AgH₂OCl in #51, +1% biaxial strain parallel to (001) by DD-r2SCANH → theoretical energy gap 4.33 eV